carbon at the Σ5 (001) twist grain boundary in body-centered cubic molybdenum, 0.99 nm² per solute atom by DFT (PBEsol) (remark: the same calculation in r2SCAN missed its lab check) → segregation energy from an interstitial site in bulk Mo (negative if bound) (most stable site) -2.89 eV